First-principles data

rhodium replacing one silicon atom 4.5 Å beneath the tetragonal MoSi2(110) surface terminated by molybdenum and silicon / RPBE on rescaled rev-vdW-DF2 geometries (remark: the same calculation in rev-vdW-DF2 missed its lab check on pure metals) / Rh_Si defect formation energy with chemical potentials from solid Rh and solid Si 2.41 eV
one Zr atom filling a single Si vacancy 1.9 Å beneath the Co/Si-terminated (110) facet of CoSi2 / r2SCAN+rVV10 on rescaled rev-vdW-DF2 geometries (remark: the same calculation in rev-vdW-DF2 missed its lab check on pure metals) / Zr_Si defect formation energy with chemical potentials from solid Zr and solid Si 0.50 eV / E_segr from a like site at 3.8 Å depth to this site (negative if exothermic) -0.18 eV
single niobium atom substituted into the ruthenium lattice 4.6 Å beneath the (10-10) face / rev-vdW-DF2 (remark: this method missed its lab check on pure metals) / Nb_Ru defect formation energy with chemical potentials from solid Nb and solid Ru -0.59 eV
Si-terminated C49-TiSi2(021) surface with one Si atom 0.3 Å below it replaced by Ge, lattice constants in the order a < c < b / rev-vdW-DF2 (remark: this method missed its lab check on pure metals; the real surface would probably be partly covered by its own adatoms) / Ge_Si defect formation energy with chemical potentials from solid Ge and solid Si -0.33 eV / E_segr from a like site at 5.1 Å depth to this site (negative if exothermic) -0.62 eV
substitutional Zr at the W site 3.1 Å below the Si-terminated (112) surface of tetragonal WSi2 / r2SCAN+rVV10 on rescaled rev-vdW-DF2 geometries (remark: the same calculation in rev-vdW-DF2 missed its lab check on pure metals) / Zr_W defect formation energy with chemical potentials from solid Zr and solid W 0.12 eV / E_segr from a like site at 5.1 Å depth to this site (negative if exothermic) -0.46 eV
substitutional Si at a lattice site 1.7 Å below the ferromagnetic Ni(100) surface / RPBE on rescaled rev-vdW-DF2 geometries (remark: the same calculation in rev-vdW-DF2 missed its lab check on pure metals) / Si_Ni defect formation energy (μ_Si from solid Si, μ_Ni from ferromagnetic bulk Ni) -1.48 eV / E_segr from a like site at 5.2 Å depth to this site (negative if exothermic) 0.02 eV
H in place of one Co atom in the top plane of the ferromagnetic Co(0001) surface, H sits at the side of the vacancy, whose formation is included / r2SCAN+rVV10 on rescaled rev-vdW-DF2 geometries (remark: the same calculation in rev-vdW-DF2 missed its lab check on pure metals; metastable, as the impurity lies lower away from the site) / defect formation energy of substitutional H at Co site, referenced to gaseous ½ H2 and ferromagnetic elemental Co 0.93 eV / E_segr from a like site at 4.0 Å depth to this site (negative if exothermic) -1.03 eV
amorphous Ta40W35Si25 with one W atom replaced by Bi, mean across local environments, one per site / RPBE on r2SCAN geometries (remark: not checked against measurements; a learned potential made the glass; only 2 sites gave a value) / formation energy of the substitutional atom, bulk Bi and W references 2.90 eV